Simulation summary

AlGaPt2Rh in #65, (1,1) superlattice by r2SCAN -> average distance d_avg from Ga to the 13 nearest atoms 2.734 Å